First-principles data

crystal, symmetry, theory, remark, highest phonon wavenumber at q = 0 (without LO–TO splitting) [cm^-1]
SnSiO4, I41/amd, PBEsol, without LO-TO splitting, 983
matlockite-type SrFCl, P4/nmm, PET-OMAD-S (machine-learned potential), without LO-TO splitting, 305